First-principles data

alpha-cristobalite SiO₂ (101) surface, single silanol coverage 4.9 /nm², reaction O-Fe(iPr-amd)* + H2S → O-Fe(SH)* + HiPr-amd (co-reactant's ligand exchange; following O-H* + Fe(iPr-amd)2 → O-Fe(iPr-amd)* + HiPr-amd; the grafted Fe is bonded to one O and one OH of the surface; iPr-amd = N,N'-diisopropylacetamidinato), surface cell area 1.63 nm² by RPBE//r²SCAN+rVV10 (remark: not checked against measurements) → adsorption energy before reaction (negative if bound) -0.19 eV, reaction energy (from the separated reactants to the separated products) -0.60 eV, reaction energy (from the separated reactants to the separated products, at the best site found) -0.71 eV, reaction energy (from the separated reactants to the adsorbed products, before desorption) -1.08 eV, desorption energy of the gaseous product 0.48 eV
OH/H-terminated Ge(100)-(2×1) (one of each per dimer, all OH on one side of the row), etch step (*Ge)2(*GeH)Ge(OH) + HCl(g) → (*Ge)(*GeH)GeCl(OH) + *GeH (HCl breaking the Ge-Ge back bond), reactive Ge, pre-reaction bond lengths O 1.80, Ge 2.44, Ge 2.45, Ge 2.52 Å, 2.45 Å bond broken, 1.28 nm² supercell by HSE06-D3(BJ)//r²SCAN+rVV10 (remark: not checked against measurements; a proton is already shared or passed in the adsorbed state) → adsorption energy before reaction (negative if bound) -0.75 eV
clean (0001) face of α-phase Al₂O₃, etch step COF2(g) → COF (on 1 Al and 1 O) + F (on 1 Al), with the surface's Al-Al, Al-O and Al-O parted (COF2 breaking its C-F bond), 1.37 nm² supercell by rev-vdW-DF2//r²SCAN+rVV10 (remark: not checked against measurements) → adsorption energy before reaction (negative if bound) -0.78 eV, reaction energy (from the separated reactants to the product) -2.71 eV
Si(111) covered by 1 ML F (one per top Si atom), etch step (*Si)SiF3 + Br(g) → *Si• + SiBrF3(g) (Br• breaking the last Si-Si back bond; once the site has reacted with 2 F2), surface unit cell of 1.15 nm² by HSE06-D3(BJ)//r²SCAN+rVV10 (remark: not checked against measurements; an adsorbed atom starts beneath the surface; without the halogen atom's spin-orbit coupling) → adsorption energy before reaction (negative if bound) -0.13 eV, reaction energy (from the separated reactants to the separated products) -2.15 eV, reaction energy (from the separated reactants to the adsorbed products, before desorption) -2.55 eV
Si₀.₅Ge₀.₅(100)-(2×1):Cl (one Cl per dimer atom), etch step (*Ge)2SiCl2 + H(g) → (*Ge)SiHCl2 + *Ge• (H• breaking the Si-Ge back bond, from the Si side; once the site has reacted with 1 Cl2), cleaving the 2.43 Å bond of one Si at the site, initially bound to Cl (2.03, 2.09 Å) and Ge (2.37, 2.43 Å), 1.22 nm² slab cell by r²SCAN+rVV10 (remark: not checked against measurements; includes the strain of a crowded layer; one random arrangement of the alloy) → adsorption energy before reaction (negative if bound) -0.07 eV, reaction energy (from the separated reactants to the product) -1.67 eV, reaction energy (from the separated reactants to the product, at the best site found) -2.35 eV
β-Si3N4(0001) with 6.0 NH2 and 6.0 NH per nm², reaction N-H* + TiCp(NMe2)3 → N-Ti(C5H5)(NMe2)2* + HNMe2 (first ligand exchange), 1.50 nm² cell by rev-vdW-DF2//r²SCAN+rVV10 (remark: not checked against measurements) → adsorption energy before reaction (negative if bound) -0.70 eV, reaction energy (from the separated reactants to the separated products) 0.18 eV, reaction energy (from the separated reactants to the separated products, at the best site found) -0.19 eV, reaction energy (from the separated reactants to the adsorbed products, before desorption) 0.79 eV